Computed values

Formula & Symmetry & System & Functional & Result \\
\hline
La2Ga2Sn & P4/mbm & Al substituting for Ga, 1 in 12 & DFT-r2SCAN & lattice constant a 7.498 Å; lattice constant c 4.710 Å; mean distance from the doped site to its nearest neighbour 2.577 Å; change in volume per atom 0.234 % \\
InAl2P3 & Cc & (010) surface, t_film = 5.9 Å & WC & electron affinity 4.7 eV \\